Al2Ga3N2As3(11-20) surface (R3m), 3.7 Å thick | DFT-r2SCAN | ionization potential: 5.75 eV
ordered SnS0.2Se0.8(110) surface (I4/mmm), 11.8 Å thick | DFT-PBEsol | ionization potential: 4.12 eV